ordered W₀.₇₅Mo₀.₂₅Se₁.₂₅Te₀.₇₅ (P1), point defect V_Se⁰ (site 2 of 5), supercell size: 24 atoms, reference: pure elements; MACE-MPA-0 (machine-learned potential) (remark: doubtful: it includes the strain energy of another functional's geometry); formation energy: 2.30 eV
MoCrC₂ (P3̄m1), point defect C_Cr⁰ (site 2 of 2), supercell size: 32 atoms, reference: pure elements; MACE-MPA-0 (machine-learned potential); formation energy: 4.88 eV
Mg6GaSn (P4/mmm), neutral Ga-on-Mg antisite (next to 4 Ga and 8 Mg), 32-atom cell, from the pure elements; HSE (remark: doubtful: it includes the strain energy of another functional's geometry); formation energy: -0.12 eV
Nb2VMo (Fm-3m), neutral Nb-on-Mo antisite, 32-atom cell, from the pure elements; DFT-LDA (remark: doubtful: it includes the strain energy of another functional's geometry); formation energy: 0.26 eV
MoPd₂ (I4/mmm), point defect V_Pd⁰, Pd-rich environment, 27 atoms per supercell; r²SCAN; formation energy: 2.12 eV
Ca2Ir4Ga3Sn (P-4m2), neutral Ga interstitial, 30-atom cell, from the pure elements; GGA-PBEsol; formation energy: 0.61 eV
Na2CdSnCl6 (R3), neutral Cd-on-Na antisite (site 2 of 2), 30-atom cell, from the pure elements; MACE-MPA-0+D3(BJ) (machine-learned potential); formation energy: 2.57 eV
In₄N₃As (P3m1), point defect V_N⁰ (site 1 of 3), supercell size: 32 atoms, reference: pure elements; optB88-vdW (remark: doubtful: it includes the strain energy of another functional's geometry); formation energy: 1.36 eV
ordered InP₀.₂₅As₀.₂₅Sb₀.₅ (I4̄2m), point defect Pᵢ⁰, supercell size: 32 atoms, reference: pure elements; PET-OMat-S+D3(BJ) (machine-learned potential) (remark: doubtful); formation energy: 1.89 eV
Rh2AgZn3 (P4/mmm), neutral Ag-on-Rh antisite, 24-atom cell, from the pure elements; r²SCAN+SOC; formation energy: 0.81 eV
Al₂SnO₅ (Cmcm), point defect V_Al⁰, supercell size: 48 atoms, reference: pure elements; r²SCAN; formation energy: 12.79 eV
Cd₆SSeTe₄ (P3m1), point defect Se_Te⁰ (site 1 of 4), supercell size: 36 atoms, reference: pure elements; N12 (remark: doubtful: it includes the strain energy of another functional's geometry); formation energy: -0.28 eV
CaIn₂O₄ (Cmcm), point defect V_O⁰ (next to 2 Ca and 3 In), supercell size: 28 atoms, reference: pure elements; r²SCAN; formation energy: 4.81 eV
ordered Ga₀.₁₂₅Al₀.₈₇₅N (Fmm2), point defect V_Al⁰ (site 3 of 4), supercell size: 48 atoms, reference: pure elements; MACE-MPA-0 (machine-learned potential); formation energy: 6.78 eV
HfZrCS (P-6m2), neutral S vacancy (next to 6 Zr), 32-atom cell, from the pure elements; optB88-vdW (remark: doubtful: it includes the strain energy of another functional's geometry); formation energy: 4.53 eV
Zr₅Sn₃N (P6₃/mcm), point defect Zrᵢ⁰, supercell size: 36 atoms, reference: pure elements; PET-OMat-S (machine-learned potential); formation energy: 4.58 eV